First-principles data

Task: estimate the PBEsol0 result for geikielite (magnesium metatitanate).
Answer: calculated largest E_g near the Fermi energy 6.163 eV and calculated highest occupied to lowest unoccupied eigenvalue gap 6.163 eV
When MgTiO3 (R-3) is measured, the band gap is 3.7 eV (298 K).

Q: What does r²SCANh give for a Cd_{Hg}[0] center (site 2 of 2) in Cd2Hg3Te5 [Cm] (simulation box of 30 atoms)?
A: The calculated largest E_g near the Fermi energy is 0.619 eV and the calculated highest occupied to lowest unoccupied eigenvalue gap is 0.619 eV.

Task: estimate the r²SCAN+D3(BJ)+SOC result for a S_{O} center in NaBi3O4Br2 [Amm2] (sublattice concentration 1/12).
Answer: calculated largest E_g near the Fermi energy 2.038 eV and calculated highest occupied to lowest unoccupied eigenvalue gap 2.038 eV

Task: estimate the DD-RSH-CAM result for a Hf_{Y} center in La2Y2Lu2O9 [P-3m1] (sublattice concentration 1/6).
Answer: calculated largest E_g near the Fermi energy 4.196 eV, calculated highest occupied to lowest unoccupied eigenvalue gap 1.927 eV, net spin magnetic moment per cell 1 μ_B and maximum site-projected spin moment 0.047 μ_B

Q: What does HSEsol give for a Nb_{Hf} center in Sr2HfSnO6 [P21/c] (sublattice concentration 1/4)?
A: The calculated largest E_g near the Fermi energy is 3.679 eV, the calculated highest occupied to lowest unoccupied eigenvalue gap is 1.797 eV, the net spin magnetic moment per cell is 1 μ_B and the maximum site-projected spin moment is 0.748 μ_B.

Q: What does HSE06 give for a Vac_{Nb}[0] center in Bi3NbO7 [C2221] (simulation box of 44 atoms)?
A: The calculated largest E_g near the Fermi energy is 1.405 eV, the calculated highest occupied to lowest unoccupied eigenvalue gap is 0.000 eV, the net spin magnetic moment per cell is 1 μ_B and the maximum site-projected spin moment is 0.201 μ_B.

Task: estimate the r2SCAN result for a freestanding sheet of Hf2TiS5Se.
Answer: calculated largest E_g near the Fermi energy 0.790 eV and calculated highest occupied to lowest unoccupied eigenvalue gap 0.790 eV

Task: estimate the LDA+U result for HgMnO3 [R-3].
Answer: calculated largest E_g near the Fermi energy 1.410 eV and calculated highest occupied to lowest unoccupied eigenvalue gap 1.410 eV

Q: What does r2SCAN give for a Li_{i}[0] center in In6GaP4As3 [Cm] (simulation box of 28 atoms)?
A: The calculated largest E_g near the Fermi energy is 0.622 eV and the calculated highest occupied to lowest unoccupied eigenvalue gap is 0.000 eV.

Task: estimate the HSE12 result for In18Ga6SbSe23 [P31m].
Answer: calculated largest E_g near the Fermi energy 0.567 eV, calculated highest occupied to lowest unoccupied eigenvalue gap 0.223 eV and maximum site-projected spin moment 0.240 μ_B

Q: What does HISS give for Sr3Sn2O7 [Cmcm]?
A: The calculated largest E_g near the Fermi energy is 5.098 eV and the calculated highest occupied to lowest unoccupied eigenvalue gap is 5.098 eV.

Q: What does HSE06 give for a F_{O} center in LaOH [F-43m] (sublattice concentration 1/8)?
A: The calculated largest E_g near the Fermi energy is 4.498 eV and the calculated highest occupied to lowest unoccupied eigenvalue gap is 0.000 eV.